tellurium (Te) (Pm-3m, cubic) by LDA -> bulk modulus 59 GPa; vs experiment: Te (trigonal, P3121): bulk modulus 22 GPa
CsHfSb (P4/nmm, tetragonal) by SevenNet-l3i5 (machine-learned potential) -> lowest optical phonon at the zone centre (negative if imaginary) 29.90 cm⁻¹
ScPt<sub>5</sub>As (P4/mmm, tetragonal) by PBEsol -> bulk modulus 216 GPa
Zr<sub>2</sub>V<sub>2</sub>C<sub>3</sub>N (R-3m, rhombohedral), in the Ti<sub>2</sub>V<sub>2</sub>C<sub>3</sub>N lattice by HSE06 -> elastic constant C33 677.2 GPa, elastic constant C44 333.5 GPa, Poisson's ratio (Hill average) 0.294, longitudinal speed of sound in a polycrystal 10.27 km/s, transverse speed of sound in a polycrystal 5.545 km/s, elastic Debye temperature 881.7 K
Cs<sub>3</sub>FeO<sub>4</sub> (I4/mmm, tetragonal) by MACE-MPA-0 (machine-learned potential) -> elastic constant C44 8.15 GPa, Poisson's ratio (Hill average) 0.345, longitudinal speed of sound in a polycrystal 2.842 km/s, transverse speed of sound in a polycrystal 1.381 km/s, elastic Debye temperature 162.2 K
sulfur (S) (P2<sub>1</sub>/c, monoclinic), external pressure of 4 GPa by r2SCAN+D3(BJ) -> calculated smallest direct gap 2.346 eV
ordered Hf<sub>0.5</sub>Ti<sub>0.5</sub>SSe (Cm, monoclinic) by HSE06 -> calculated band gap 0.74 eV
Ge2Bi2S5, sheet, on the lattice of Ge2Bi2Se5 by TASK -> hole mass (harmonic mean over directions) 1.875 m_e
ordered PbSe<sub>0.4</sub>Te<sub>0.6</sub> (Immm, orthorhombic) by PET-OMat-S (machine-learned potential) -> formation energy -0.47 eV/atom
NiIrSn<sub>8</sub> (C222, orthorhombic) by SevenNet-0 (machine-learned potential) -> formation energy -0.19 eV/atom
LiLuS<sub>2</sub> (R-3m, rhombohedral), ε<sub>biax</sub> = -1.5% in the (0001) plane by SCAN -> mean electron effective mass 0.43 m_e
bismuth arsenate (BiAsO<sub>4</sub>) (I4<sub>1</sub>/amd, tetragonal) by PBEsol -> elastic constant C33 282.1 GPa, elastic constant C44 34.53 GPa, median energy of the optical transitions 6.816 eV, Poisson's ratio (Hill average) 0.362, longitudinal speed of sound in a polycrystal 4.966 km/s, transverse speed of sound in a polycrystal 2.311 km/s
C<sub>10</sub>H<sub>6</sub>S<sub>2</sub> (P-1, triclinic), external pressure of 3 GPa by M05-2X -> calculated smallest direct gap 5.356 eV
Mg6SnO8 (Fm-3m), +1.5% biaxial strain in the (001) plane, other dimensions held by r2SCAN -> mean electron effective mass 0.35 m_e
CF<sub>2</sub>OS (P2<sub>1</sub>/c, monoclinic), ε<sub>biax</sub> = -1.5% in the (010) plane by r2SCAN+D3(BJ) -> volume 15.0 Å³/atom
Fe<sub>6</sub>BSi<sub>2</sub> (P-62m, hexagonal), +3% biaxial strain parallel to (0001), zero out-of-plane strain by HSE06 -> density of states within about 0.2 eV of the Fermi level 0.318 states/eV per atom, spin polarisation near the Fermi level -12.68 %, largest spin moment on one atom 2.864 μB, energy relative to the unstrained cell 24.07 meV/atom, mean in-plane stress, positive in tension 9.973 GPa
C12H11Cl3CoN6 (P-1), at 1 GPa by HSE06+D3(BJ) -> net magnetic moment 0.09 μB/atom
Mn<sub>2</sub>SbBi (R-3m, rhombohedral), in the Sc<sub>2</sub>SbBi lattice by HSE06 -> calculated band gap 0.00 eV
carbon dioxide-I by rev-vdW-DF2 -> mean electron effective mass 0.72 m_e
Li<sub>2</sub>BaCrO<sub>4</sub> (I-42m, tetragonal), up-up-down-down spin configuration by PBEsol -> net magnetic moment 0.00 μB/atom
rock-salt tantalum carbide, ε<sub>biax</sub> = +1.6% in the (001) plane by MACE-MPA-0 (machine-learned potential) -> lowest optical phonon at the zone centre (negative if imaginary) 391.3 cm⁻¹
TlNa<sub>2</sub>AgO<sub>2</sub> (I4/mmm, tetragonal) by PBEsol -> density 6.479 g/cm³, mean distance to the nearest neighbour 2.224 Å, lattice constant a 4.629 Å, lattice constant c 9.335 Å, mean distance from the Tl site to its 14 nearest neighbours 3.194 Å
V<sub>3</sub>Se<sub>4</sub> (P-1, triclinic), ε_[100] = +1.5%, uniaxial by PBEsol+DMFT -> calculated band gap 0.00 eV
Hf<sub>2</sub>FeIr<sub>2</sub>CoGa<sub>2</sub> (P-4m2, tetragonal) by HSE06 -> bulk modulus 201 GPa
PtIrGeSi (Pm, monoclinic) by r2SCAN -> density 13.24 g/cm³, mean distance to the nearest neighbour 2.438 Å, lattice constant a 5.535 Å, lattice constant b 3.605 Å, lattice constant c 6.134 Å, β of the conventional cell 90.17 °
Na<sub>4</sub>ZnAs<sub>2</sub> (R-3m, rhombohedral) by PET-MAD-S 1.6+D3(BJ) (machine-learned potential) (remark: without LO-TO splitting) -> highest zone-center phonon frequency 346 cm-1
PbHg<sub>2</sub>ZnS<sub>4</sub> (R3m, rhombohedral) by PBEsol -> formation energy -0.33 eV/atom
NaLiSc2S4 (P3m1), at 16 GPa by sX-LDA -> calculated band gap 1.65 eV
PtIr<sub>3</sub>Ge<sub>2</sub> (P-6m2, hexagonal) by WC -> density of states within about 0.2 eV of the Fermi level 0.409 states/eV per atom
V<sub>6</sub>MnCo (Amm2, orthorhombic) by HISS (remark: doubtful: it includes the strain energy of another functional's geometry) -> energy relative to the P4/mmm order 2.924 meV/atom
Au<sub>3</sub>AgIn<sub>3</sub>Sb<sub>2</sub> (I-4m2, tetragonal) by LDA (remark: doubtful: it includes the strain energy of another functional's geometry) -> formation energy -0.02 eV/atom
Ta<sub>2</sub>ZnBr<sub>6</sub> (C2/m, monoclinic) by rev-vdW-DF2 -> formation energy -0.88 eV/atom